Simulation summary

DD-PBE0 on HSE06 geometries gives the (F_{O}–Mg_{In}) defect complex in bixbyite indium oxide (Ia-3) (charge +1, spin 1/2, on the In site with 6 O at a mean 2.18 Å, about C1 symmetry, nucleus: In with 6 O at 2.13 to 2.30 Å, 4.83 Å from the atom with the most spin) a quadrupole coupling eQVzz/h of ¹¹⁵In of -99.3 MHz and a net spin on the atom (in its Voronoi cell) of 0.000 electrons. DD-PBE0 on HSE06 geometries predicts that a Cr_{Ga} center in InGaZnO4 (IGZO) (P2/m) (Ga and Zn ordered in rows, charge +1, spin 1, about Cs symmetry, nucleus: In with 6 O at 2.16 to 2.27 Å, 3.61 Å from the atom with the most spin) has a quadrupole coupling eQVzz/h of ¹¹⁵In of 210 MHz and a net spin on the atom (in its Voronoi cell) of 0.003 electrons.